r²SCAN gives Bi on Zr's site in monoclinic ZrO2 (P21/c) (in its lowest form at each charge) (remark: not checked against measurements) an Ω_rel for q = +1 with EF at the valence-band maximum of 2.2 Å3, a defect relaxation volume in charge state +1 at EF = E_CBM of 2.4 Å3, a strain derivative of the defect formation energy, dE_f/dε, for biaxial tension in the (001) plane, q = +1, EF at the VBM of -7 meV/% and a strain sensitivity of the charged-state formation energy at the VBM, q = +1, uniaxial tensile stress along [100], signed per unit tensile strain of 26 meV/%.
PBE0-D3(BJ)/SMD//B3LYP-D4 predicts that the aqueous cleavage of the Ge-Ge bond of GeH2(GeH3)-GeH3 (a cluster model of germanium) by OH⁻ with N(CH3)4⁺ (3 further explicit waters, etchant at 1 mol/L, its parts already together, direct path with no adduct) (remark: this method missed its lab check; no saddle was found, so a constrained structure stands in for it) has a G(TS1) − G(separated reactants) for Ge–O formation, Ge–Ge cleavage and H transfer at 25 °C of 92.6 kJ mol⁻¹.
transition-state theory on r2SCAN+rVV10 gives MoCl5 adsorbed on a full inhibitor layer of 3-hexyne (bound by hexyne + H* → C6H11*; 2.5 per nm²) on amorphous HfO2 with 6.7 OH/nm² (1.19 nm² cell, gas at 10 Pa) (remark: not checked against measurements; one patch of a glass that a learned potential made; the adsorbed precursor is ionized, so this holds only at about one per cell; with estimated vibrations) a log10(θ) at adsorption-desorption equilibrium for the intact molecule, 400 °C, reactions ignored of -4.8.
HSE06 (partly with r2SCAN force constants) + T-matrix and Boltzmann transport gives a Fe_{In} center in cubic InAs (F-43m) (neutral, 5 unpaired electrons, 1e20 defects/cm³) (remark: the same calculation in r2SCAN missed its lab check; leaves out scattering by the defect's spin or reorientation) a relative decrease in lattice thermal conductivity κL at 300 K of 24 % and an additional thermal resistivity at 300 K of 11 m K/kW.
a collision-limit estimate on ωB97M(2)//PBE0-D3(BJ) predicts that the gas-phase reaction Ti(NMe2)3(NC4H8) → Ti(NMe2)3 + NC4H8 (NC4H8: pyrrolidino) (remark: not checked against measurements) has a maximum possible log10 k∞ at 200 °C, k∞ in s⁻¹ of -18.1, a maximum possible log10 k∞ at 300 °C, k∞ in s⁻¹ of -11.6 and a maximum possible log10 k∞ at 400 °C, k∞ in s⁻¹ of -6.9.
r²SCAN predicts that Mo-site Si at a (110) planar stacking fault (SF) in MoSi2 (I4/mmm) (with a shift of 1/4[1-11]) (remark: not checked against measurements; the reference site may not be converged) has a ΔE_seg (site adjacent to the fault plane, nearest position, negative = segregation favored) of -0.625 eV.
PBEsol on HSE06 geometries gives an N vacancy (charge +2; spin moment 1 μB; 1.8 Å into the amorphous Si3N4 from the interface at the N face (000-1) of Al0.25Ga0.75N; nearest its centre are Si at 1.8 Å, N at 2.7 Å and N at 2.8 Å) in a stack of Si3N4 on the polar faces of Al0.25Ga0.75N (remark: atoms' shifts narrowly missed their lab check; one small model of the interface) a defect-induced initial-state N 1s CLS of a single atom at 3.1 Å from the centre of the defect of 0.64 eV, a defect-induced initial-state Si 2p CLS of a single atom at 3.1 Å from the centre of the defect of 0.73 eV, an initial-state contribution to the defect-induced N 1s binding-energy shift ΔEB, averaged over 2 atoms 3.2 Å from the defect center (algebraically lower of 2 distinct shifts at that distance) of 0.43 eV, a defect-induced chemical shift of the nitrogen 1s binding energy (initial state, one atom, higher-valued of 2 environments at 3.2 Å from the defect centre) of 1.27 eV, a defect-induced initial-state Ga 2p CLS of a single atom at 3.2 Å from the centre of the defect of 0.67 eV and a defect-induced initial-state N 1s CLS of a single atom at 3.3 Å from the centre of the defect of 0.56 eV.
transition-state theory on rev-vdW-DF2//r2SCAN+rVV10 predicts that the reaction Ru(EtCp)(NC4H4) → C11H12NRu* + H* (by C-H scission; Ru(EtCp)(NC4H4) = (ethylcyclopentadienyl)(pyrrolyl)ruthenium) on bare (0001) face of cobalt (0.84 nm² cell, gas at 10 Pa) (remark: this method missed its lab check on sticking probabilities; a higher saddle may lie on the way; crowded by its periodic images; the adsorbed molecule has a nearly broken bond; with estimated vibrations) has an Arrhenius activation energy of the surface reaction starting from the adsorbed state at 250 °C of 1.31 eV and a log10(k/s⁻¹) from the adsorbed state at 250 °C of 1.2.